PbBaO₂ (space group No. 15) by DFT-r2SCAN -> abs(E_c↑ − E_c↓) 0.00 eV, splitting between the lowest and next conduction bands at the conduction band minimum 1.40 eV, minimum splitting between the top two valence bands near the VBM 0.33 eV, m_h* along the lightest direction 0.58 m_e, hole effective mass in the heaviest direction 3.77 m_e, energy separation between the VBM and the opposite-spin valence band edge 0.00 eV
Na3Mg2SbS6 (space group C2/m) by a calculation of effective masses (r2SCAN on HSE06's structure, without spin-orbit coupling) -> abs(E_c↑ − E_c↓) 0.00 eV, splitting between the lowest and next conduction bands at the conduction band minimum 2.95 eV, minimum splitting between the top two valence bands near the VBM 0.00 eV, m_h* along the lightest direction 0.86 m_e, hole effective mass in the heaviest direction 7.13 m_e, energy separation between the VBM and the opposite-spin valence band edge 0.00 eV
BiAgRb₂F₆ (space group No. 225) by DFT-r2SCAN -> abs(E_c↑ − E_c↓) 0.00 eV, splitting between the lowest and next conduction bands at the conduction band minimum 1.78 eV, minimum splitting between the top two valence bands near the VBM 0.47 eV, m_h* along the lightest direction 0.93 m_e, hole effective mass in the heaviest direction 0.93 m_e, energy separation between the VBM and the opposite-spin valence band edge 0.00 eV
β-lead(II) oxide (space group No. 57) by DFT-r2SCAN -> abs(E_c↑ − E_c↓) 0.00 eV, splitting between the lowest and next conduction bands at the conduction band minimum 0.23 eV, minimum splitting between the top two valence bands near the VBM 0.05 eV, m_h* along the lightest direction 3.07 m_e, hole effective mass in the heaviest direction 3.74 m_e, energy separation between the VBM and the opposite-spin valence band edge 0.00 eV
ZrGeTe₄ (space group No. 36) by DFT-r2SCAN -> abs(E_c↑ − E_c↓) 0.00 eV, splitting between the lowest and next conduction bands at the conduction band minimum 0.00 eV, minimum splitting between the top two valence bands near the VBM 0.10 eV, m_h* along the lightest direction 0.32 m_e, hole effective mass in the heaviest direction 0.82 m_e, energy separation between the VBM and the opposite-spin valence band edge 0.00 eV
ZnCu₂GeSe₂S₂ (space group No. 31) by a calculation of effective masses (r2SCAN on HSE06+D3's structure, without spin-orbit coupling) -> abs(E_c↑ − E_c↓) 0.00 eV, splitting between the lowest and next conduction bands at the conduction band minimum 0.47 eV, minimum splitting between the top two valence bands near the VBM 0.14 eV, m_h* along the lightest direction 0.31 m_e, hole effective mass in the heaviest direction 1.71 m_e, energy separation between the VBM and the opposite-spin valence band edge 0.00 eV
Zn3TeS2 (space group Cc) by a calculation of effective masses (r2SCAN on HSE06's structure, without spin-orbit coupling) -> abs(E_c↑ − E_c↓) 0.00 eV, splitting between the lowest and next conduction bands at the conduction band minimum 0.93 eV, minimum splitting between the top two valence bands near the VBM 0.09 eV, m_h* along the lightest direction 0.28 m_e, hole effective mass in the heaviest direction 2.27 m_e, energy separation between the VBM and the opposite-spin valence band edge 0.00 eV
In4Sb2Se9 (space group P21/m) by a calculation of effective masses (r2SCAN on HSE06+D3's structure, without spin-orbit coupling) -> abs(E_c↑ − E_c↓) 0.00 eV, splitting between the lowest and next conduction bands at the conduction band minimum 0.25 eV, minimum splitting between the top two valence bands near the VBM 0.01 eV, m_h* along the lightest direction 0.67 m_e, hole effective mass in the heaviest direction 3.84 m_e, energy separation between the VBM and the opposite-spin valence band edge 0.00 eV
GaMg₂CuS₄ (space group No. 121) by a calculation of effective masses (r2SCAN on HSE06's structure, without spin-orbit coupling) -> abs(E_c↑ − E_c↓) 0.00 eV, splitting between the lowest and next conduction bands at the conduction band minimum 0.73 eV, minimum splitting between the top two valence bands near the VBM 0.00 eV, m_h* along the lightest direction 4.53 m_e, hole effective mass in the heaviest direction 7.82 m_e, energy separation between the VBM and the opposite-spin valence band edge 0.00 eV
lithium strontium orthosilicate (space group No. 152) by a calculation of effective masses (r2SCAN on HSE06's structure, without spin-orbit coupling) -> abs(E_c↑ − E_c↓) 0.00 eV, splitting between the lowest and next conduction bands at the conduction band minimum 0.74 eV, minimum splitting between the top two valence bands near the VBM 0.00 eV, m_h* along the lightest direction 4.75 m_e, hole effective mass in the heaviest direction 7.96 m_e, energy separation between the VBM and the opposite-spin valence band edge 0.00 eV